First-principles data

Formula; Space group; Case; Functional; Remark; Ionization potential [eV]
In3SeF7; -; sheet; r2SCAN+D3(BJ)-ATM; doubtful; 7.85
(1 1 0)-oriented YMoN3 surface; P21/m; film 8.9 angstroms in thickness; DFT (LDA); -; 5.77
(1 0 0)-oriented Pb5SSe2Te2 surface; Immm; film 8.8 angstroms in thickness; vdW-DF2; -; 4.74
(0 1 0)-oriented Mg3ZnO4 surface; Cm; film 4.9 angstroms in thickness; DFT (r2SCAN); -; 5.65